{"compound": "Al0.9375Ga0.0625N/Al0.25Ga0.75N on GaN(0001)", "method": "HSE06 + SOC", "barrier height for electrons going from Al0.9375Ga0.0625N to Al0.25Ga0.75N [eV]": -0.954, "calculated band gap E_g of Al0.9375Ga0.0625N [eV]": 4.930, "calculated band gap E_g of Al0.25Ga0.75N [eV]": 3.683}
{"compound": "GaAs1−xSbx (x = 0.5)/InxAl1−xAs (x = 0.5625) interface, coherently strained to (001)-oriented GaAs0.5Sb0.5", "method": "HSE06 + SOC", "barrier height for electrons going from GaAs0.5Sb0.5 to In0.5625Al0.4375As [eV]": -0.069, "barrier height for holes going from GaAs0.5Sb0.5 to In0.5625Al0.4375As [eV]": 0.611, "calculated band gap E_g of GaAs0.5Sb0.5 [eV]": 0.754, "calculated band gap E_g of In0.5625Al0.4375As [eV]": 1.295}
{"compound": "GaAs1−xSbx (x = 0.75)/InxAl1−xAs (x = 0.75) interface, coherently strained to (001)-oriented GaAs0.3125Sb0.6875", "method": "HSE06 + SOC", "barrier height for electrons going from GaAs0.25Sb0.75 to In0.75Al0.25As [eV]": -0.381, "barrier height for holes going from GaAs0.25Sb0.75 to In0.75Al0.25As [eV]": 0.650, "calculated band gap E_g of GaAs0.25Sb0.75 [eV]": 0.588, "calculated band gap E_g of In0.75Al0.25As [eV]": 0.856}
{"compound": "In0.1875Ga0.8125As0.1875Sb0.8125/In0.125Al0.875As0.3125Sb0.6875 interface, coherently strained to (001)-oriented GaSb", "method": "HSE06 + SOC", "barrier height for electrons going from In0.1875Ga0.8125As0.1875Sb0.8125 to In0.125Al0.875As0.3125Sb0.6875 [eV]": 0.648, "barrier height for holes going from In0.1875Ga0.8125As0.1875Sb0.8125 to In0.125Al0.875As0.3125Sb0.6875 [eV]": 0.423, "calculated band gap E_g of In0.1875Ga0.8125As0.1875Sb0.8125 [eV]": 0.344, "calculated band gap E_g of In0.125Al0.875As0.3125Sb0.6875 [eV]": 1.414}
{"compound": "AlxGa1−xSb (x = 0.375)/AlxGa1−xSb (x = 0.0625) interface, coherently strained to (001)-oriented InAs", "method": "HSE06 + SOC", "barrier height for electrons going from Al0.375Ga0.625Sb to Al0.0625Ga0.9375Sb [eV]": -0.277, "barrier height for holes going from Al0.375Ga0.625Sb to Al0.0625Ga0.9375Sb [eV]": -0.135, "calculated band gap E_g of Al0.375Ga0.625Sb [eV]": 1.064, "calculated band gap E_g of Al0.0625Ga0.9375Sb [eV]": 0.652}
{"compound": "PbSnxTi1−xO3 (x = 0.5)/BaxPb1−xTiO3 (x = 0.5) interface, coherently strained to (001)-oriented Ba0.5Pb0.5TiO3", "method": "a dielectric-dependent hybrid + SOC", "remark": "this method failed a lab check: barrier for electrons", "barrier height for electrons going from PbSn0.5Ti0.5O3 to Ba0.5Pb0.5TiO3 [eV]": -0.548}
{"compound": "InxGa1−xP (x = 0.3125)/Si1−xGex (x = 0.875) interface, coherently strained to (110)-oriented GaAs", "method": "HSE06 + SOC", "remark": "this method failed a lab check: barrier for electrons", "barrier height for electrons going from In0.3125Ga0.6875P to Si0.125Ge0.875 [eV]": -0.271}
{"compound": "KTaxNb1−xO3 (x = 0.5)/BiAlxY1−xO3 (x = 0.5) interface, coherently strained to (001)-oriented SrTiO3", "method": "a dielectric-dependent hybrid + SOC", "remark": "this method failed a lab check: barrier for electrons", "barrier height for electrons going from KTa0.5Nb0.5O3 to BiAl0.5Y0.5O3 [eV]": 0.334}
{"compound": "YScO3/PbTiO3 interface, coherently strained to (001)-oriented PbTiO3", "method": "a dielectric-dependent hybrid + SOC", "remark": "this method failed a lab check: barrier for electrons", "barrier height for electrons going from YScO3 to PbTiO3 [eV]": -3.161}
{"compound": "GaSb/CdxMg1−xSe (x = 0.9375) interface, coherently strained to (110)-oriented GaSb", "method": "HSE06 + SOC", "remark": "this method failed a lab check: barrier for electrons", "barrier height for electrons going from GaSb to Cd0.9375Mg0.0625Se [eV]": -0.647}
{"compound": "GaAs/Al0.25Ga0.75As0.4375P0.5625 interface, coherently strained to (110)-oriented GaAs", "method": "HSE06 + SOC", "barrier height for electrons going from GaAs to Al0.25Ga0.75As0.4375P0.5625 [eV]": 0.283, "barrier height for holes going from GaAs to Al0.25Ga0.75As0.4375P0.5625 [eV]": 0.329, "calculated band gap E_g of GaAs [eV]": 1.304, "calculated band gap E_g of Al0.25Ga0.75As0.4375P0.5625 [eV]": 1.915}
{"compound": "AlAs1−xPx (x = 0.9375)/GaAs1−xPx (x = 0.6875) interface, coherently strained to (001)-oriented GaAs0.3125P0.6875", "method": "HSE06 + SOC", "barrier height for electrons going from AlAs0.0625P0.9375 to GaAs0.3125P0.6875 [eV]": 0.641, "barrier height for holes going from AlAs0.0625P0.9375 to GaAs0.3125P0.6875 [eV]": -0.745, "calculated band gap E_g of AlAs0.0625P0.9375 [eV]": 2.160, "calculated band gap E_g of GaAs0.3125P0.6875 [eV]": 2.056}
{"compound": "AlAs1−xPx (x = 0.375)/AlxGa1−xAs (x = 0.375) interface, coherently strained to (001)-oriented GaAs", "method": "HSE06 + SOC", "barrier height for electrons going from AlAs0.625P0.375 to Al0.375Ga0.625As [eV]": 0.370, "barrier height for holes going from AlAs0.625P0.375 to Al0.375Ga0.625As [eV]": -0.493, "calculated band gap E_g of AlAs0.625P0.375 [eV]": 1.935, "calculated band gap E_g of Al0.375Ga0.625As [eV]": 1.812}
{"compound": "SrxPb1−xTiO3 (x = 0.5)/KNbxSb1−xO3 (x = 0.75) interface, coherently strained to (001)-oriented SrTiO3", "method": "a dielectric-dependent hybrid + SOC", "remark": "this method failed a lab check: barrier for electrons", "barrier height for electrons going from Sr0.5Pb0.5TiO3 to KNb0.75Sb0.25O3 [eV]": -0.627}
{"compound": "InxAl1−xN (x = 0.125)/AlxGa1−xN (x = 0.0625) interface, coherently strained to (0001)-oriented GaN", "method": "HSE06 + SOC", "barrier height for electrons going from In0.125Al0.875N to Al0.0625Ga0.9375N [eV]": -0.576, "calculated band gap E_g of In0.125Al0.875N [eV]": 4.338, "calculated band gap E_g of Al0.0625Ga0.9375N [eV]": 3.346}
{"compound": "In0.0625Al0.375Ga0.5625Sb/AlSb on InAs(001)", "method": "HSE06 + SOC", "barrier height for electrons going from In0.0625Al0.375Ga0.5625Sb to AlSb [eV]": 0.074, "barrier height for holes going from In0.0625Al0.375Ga0.5625Sb to AlSb [eV]": 0.308, "calculated band gap E_g of In0.0625Al0.375Ga0.5625Sb [eV]": 1.037, "calculated band gap E_g of AlSb [eV]": 1.419}